Q: What does r2SCAN give for the KGeIO₆ (0001) surface [P312, no. 149] (remark: may be polar)?
A: The surface energy is 1.16 J/m2.

Task: estimate the r2SCAN+rVV10 result for the MgSi₂B₂O₈ (10-1) surface [P-1, no. 2].
Answer: surface energy 0.50 J/m2

Task: estimate the r2SCAN result for the Sr₂FeTaO₆ (11-1) surface [P2₁/c, no. 14].
Answer: surface energy 1.28 J/m2

Task: estimate the r2SCAN result for the (11-1) surface of SiCCl3F3 [C2/m].
Answer: surface energy 0.02 J/m2

Task: estimate the r2SCAN result for the Ta₂V₂C₃ (101) surface [C2/m, no. 12].
Answer: surface energy 2.32 J/m2

Q: What does r2SCAN give for the (10-11) surface of Sr3Al2O6 [R32]?
A: The surface energy is 1.01 J/m2.

Task: estimate the r2SCAN+rVV10 result for the HfSnO₃ (0001) surface [R-3, no. 148].
Answer: surface energy 0.13 J/m2

Task: estimate the r2SCAN result for the Mg₄AuHg₃ (104) surface [P4/mmm, no. 123].
Answer: surface energy 0.66 J/m2

Task: estimate the r2SCAN result for the AgZnInTe₃ (100) surface [Cm, no. 8] (remark: may be polar).
Answer: surface energy 0.36 J/m2

Task: estimate the r2SCAN result for the Mn₈FeNi₉Al₁₈ (110) surface [C2/m, no. 12].
Answer: surface energy 1.93 J/m2

Q: What does r2SCAN give for the MnFeSi₂ (001) surface [P2₁, no. 4]?
A: The surface energy is 1.89 J/m2.

Q: What does r2SCAN give for the Ac₂Ir (201) surface [Pnma, no. 62]?
A: The surface energy is 0.65 J/m2.

Q: What does r2SCAN give for the half-Heusler HfCoBi (100) surface [F-43m, no. 216] (spin-unpolarized) (remark: may be polar)?
A: The surface energy is 1.97 J/m2.

Q: What does r2SCAN+rVV10 give for the Pt₂BiSb (21-30) surface [P-6m2, no. 187]?
A: The surface energy is 0.94 J/m2.

Task: estimate the r2SCAN result for the (311) surface of ReTeSe [F-43m] (remark: may be polar).
Answer: surface energy 0.74 J/m2

Q: What does r2SCAN give for the (103) surface of TiPd2Al3 [P4/mmm]?
A: The surface energy is 1.52 J/m2.

Task: estimate the r2SCAN+rVV10 result for the Cd₃Ga₂Te₆ (100) surface [C2, no. 5].
Answer: surface energy 0.43 J/m2

Task: estimate the RPBE result for the La₂Pd₄Zn₅ (130) surface [Fmmm, no. 69].
Answer: surface energy 0.83 J/m2

Task: estimate the r2SCAN result for the (21-30) surface of VAl5 [P6322].
Answer: surface energy 1.39 J/m2

Q: What does r2SCAN give for the (10-12) facet of nickeline (NiAs) (spin-unpolarized)?
A: The surface energy is 0.98 J/m2.

Q: What does r2SCAN give for the SnNbO₄ (22-1) surface [C2/c, no. 15] (remark: perhaps lowered by a distortion)?
A: The surface energy is 0.68 J/m2.

Task: estimate the r2SCAN result for the Ba₆Y₂Al₄O₁₅ (013) surface [P2/c, no. 13].
Answer: surface energy 1.10 J/m2

Task: estimate the r2SCAN result for the Ca₃Ni₄Ge₄ (110) surface [I-43m, no. 217] (spin-unpolarized).
Answer: surface energy 1.18 J/m2

Task: estimate the r2SCAN result for the Cu₁₃Ge₂ (11-3) surface [C2/m, no. 12].
Answer: surface energy 1.30 J/m2

Q: What does r2SCAN give for the (111) surface of L12 TiAl3 [Pm-3m]?
A: The surface energy is 1.07 J/m2.

Q: What does r2SCAN give for the TaMnB₃ (131) surface [Cmcm, no. 63] (spin-unpolarized)?
A: The surface energy is 2.48 J/m2.

Task: estimate the r2SCAN+rVV10 result for the cubic perovskite BaNbO₃ (210) surface [Pm-3m, no. 221].
Answer: surface energy 1.71 J/m2

Task: estimate the r2SCAN result for the (11-23) surface of BaMgO2 [R-3m].
Answer: surface energy 0.04 J/m2

Task: estimate the r2SCAN result for the (10-12) surface of La5Ge3 [P63/mcm].
Answer: surface energy 0.80 J/m2

Q: What does r2SCAN give for the (210) surface of Ti2NbSi [P42/n]?
A: The surface energy is 2.29 J/m2.

Q: What does r2SCAN+rVV10 give for the La₄Mg₃Sn (0001) surface [R-3m, no. 166]?
A: The surface energy is 0.99 J/m2.

Q: What does r2SCAN give for the (011) surface of CaMg40Zn7N32 [Imm2] (remark: may be polar)?
A: The surface energy is 1.49 J/m2.